Simulation summary

At the r2SCAN+rVV10 level, a short-circuited Mo(110)/Hf<sub>0.5</sub>Zr<sub>0.5</sub>O<sub>2</sub>(001)/Mo(110) capacitor with a polar Pca2_1 film (8 cation planes thick, ordered alloy, bcc Mo strained to fit the film, abrupt single-domain model, polarization counted from cubic fluorite, with Mg in place of all the outermost cations and 1 O removed for each outermost cation at its top interface, polarized away from the top interface) (remark: the same calculation in HSE06 missed its lab check; the film became distorted at an interface) shows a Schottky barrier for electrons Φ<sub>Bn</sub> (P away from the contact) of 2.49 eV, an electron barrier height for polarization directed toward the interface of 1.39 eV, a Φ<sub>p</sub> (P pointing away from the interface) of 2.12 eV and a φ<sub>Bp</sub> at the interface where P points from the film into the electrode of 3.22 eV.
At the r2SCAN level, an Ta atom inserted into amorphous Si<sub>3</sub>N<sub>4</sub> (ensemble mean over amorphous models, lowest-energy site in each) (remark: not checked against measurements; a learned potential made the glass; the guest binds to a flaw of the glass in some cells) shows a charge-state transition level (+3/+2) referenced to the VBM of 0.61 eV and a charge-state transition level (+2/+1) referenced to the VBM of 1.00 eV.
According to r2SCAN+rVV10, a surface Pt atom (bonded to 9 Pt, and to Cl of the adsorbate; level with the adsorbate-free surface's top heavy atom) beside reacted SiHCl3 (split into Cl3Si (on Pt) and H (on Pt)) on bare Pt(111) slab (surface coverage 0.94 nm⁻²) (remark: other products may be lower) has a minimum Pt–Pt bond length of 2.74 Å, a longest Pt–Pt bond length of 2.83 Å and a Pt–Cl(ads) bond length of 2.71 Å.
According to rev-vdW-DF2, an ordered monolayer of the carboxylic acid C11H5F17O2 (R-COOH → RCOO* + H*, R = 1H,1H,2H,2H-perfluorodecyl, H* on a surface anion) on clean (001) surface of monoclinic ZrO<sub>2</sub> (surface density 2.48 molecules per nm², 2 in each cell) (remark: this kind of calculation missed its lab check; includes a rearrangement of the surface) has a SAM thickness (uncoated surface's top atom to molecules' top atom, H atoms excluded) of 10.7 Å.